Crystal & Space group & System & Method & Remark & Initial-state ΔBE(F 1s) vs. defect-free crystal (single atom at r = 4.6 Å from defect center) [eV] \\
\hline
CaF2 & Fm-3m & O_{F}–H_{i} pair, charge 0 & DFT-r2SCAN & such values missed their lab check, which had only other elements & 0.07 \\